| Crystal | Space group | Theory | Result |
|---|---|---|---|
| WTeO$_6$ | P6/mmm | r²SCAN | density 5.787 g/cm³; mean distance to the nearest neighbour 1.895 Å; lattice constant a 7.317 Å; lattice constant c 7.566 Å |
| W$_4$Nb | I4/m | r²SCAN | density 16.92 g/cm³; mean distance to the nearest neighbour 2.752 Å; lattice constant a 7.142 Å; lattice constant c 3.186 Å; mean distance from the Nb site to its 8 nearest neighbours 2.780 Å |